compound	symmetry	case	experimental value	functional	result
Rh3NiAl4 intermetallic	P4/mmm	Co substitutional on Rh (14-fold site), 1 of 12 replaced	-	DFT-HSE06	electronic density of states near the Fermi level (within about 0.4 eV) 0.247 states/eV per atom
ordered Ta0.75Nb0.25Ru	P4/mmm	Ni substitutional on Ru (site 1 of 4), x_Ni = 6.25%	-	DFT-PBEsol	electronic density of states near the Fermi level (within about 0.4 eV) 0.854 states/eV per atom
strontium palladium copper antimonide Sr2PdCu4Sb3	C222	Bi substitutional on Sb (4-fold site), 1 of 9 replaced	-	DFT-HSE06	electronic density of states near the Fermi level (within about 0.4 eV) 0.225 states/eV per atom
cubic perovskite SrFeO3	Pm-3m	-	ordered moment = 2.7 μB (perovskite, for Fe, 77 K, helical spin structure)	DFT-r2SCAN	electronic density of states near the Fermi level (within about 0.4 eV) 0.165 states/eV per atom; near-EF spin polarization 11.22 %; max. atomic spin moment ms 3.291 μ_B